Simulation summary

Crystal & System & Method & Wiberg bond order from Zn to I & Wiberg bond order from Zn to water \\
\hline
[ZnI2(H2O)2] species in an aqueous medium & tetrahedral, singlet & ωB97M-V/SMD//B3LYP-D4 with no outer waters & 0.33 & 0.10 \\